Computed values

Compound & Symmetry & Case & Functional & Ionization potential (IP) [eV] & expt. \\
\hline
HgAgS(201) surface & No. 12 & - & DFT-r2SCAN & 5.67 & - \\
Bi4As2Se3 & P-3m1 & (0001) surface & DFT-r2SCAN & 5.86 & - \\
In5Y3O12(110) surface & No. 230 & - & DFT-r2SCAN & 5.47 & - \\
Cd2Cs2S3(001) surface & No. 12 & - & r2SCAN+rVV10 & 3.30 & - \\
FeLi3F6(11-20) surface & No. 148 & - & DFT-r2SCAN & 7.14 & - \\
cubic Lu2O3(111) surface & - & - & DFT-r2SCAN & 5.67 & - \\
As2Se3(100) surface & No. 12 & - & r2SCAN+rVV10 & 5.29 & - \\
PaNaO3(100) surface & No. 221 & - & DFT-r2SCAN & 4.08 & - \\
Mn3Ni2O8(100) surface & No. 12 & - & r2SCAN+U & 5.91 & - \\
Cd3BeS4 & Pmn21 & (010) surface & DFT-r2SCAN & 6.27 & - \\
InKTe2(100) surface & No. 140 & - & r2SCAN+rVV10 & 5.63 & - \\
BiRhZr(110) surface & No. 216 & - & DFT-r2SCAN & 4.00 & - \\
AlAsO3 & Pnma & (010) surface & DFT-r2SCAN & 5.22 & - \\
Al2GaInO6(100) surface & No. 15 & - & DFT-r2SCAN & 7.61 & - \\
Sn2CdMgP4(100) surface & No. 82 & - & DFT-r2SCAN & 5.16 & - \\
Bi2Te3(0001) surface & No. 166 & - & r2SCAN+rVV10 & 5.66 & Bi2Te3 (R-3m): ionisation energy 5.3 eV (photoemission threshold) \\
Hg2ZnTe2S & Cmc21 & (100) surface & r2SCAN+rVV10 & 5.50 & - \\
ZnSrH4(001) surface & No. 88 & - & DFT-r2SCAN & 5.31 & - \\
AlCsO2(111) surface & No. 227 & - & DFT-r2SCAN & 2.96 & - \\
AlCa3N3(100) surface & No. 14 & - & DFT-r2SCAN & 2.21 & - \\
Cd2SnSiN4 & Pmn21 & (010) surface & DFT-r2SCAN & 4.70 & - \\
NiGeTeO6(110) surface & No. 102 & - & r2SCAN+U & 7.24 & - \\
GaSiS3(0001) surface & No. 162 & - & r2SCAN+rVV10 & 6.32 & - \\
ordered MgSe0.75S0.25(11-20) surface & No. 160 & - & r2SCAN+rVV10 & 6.39 & - \\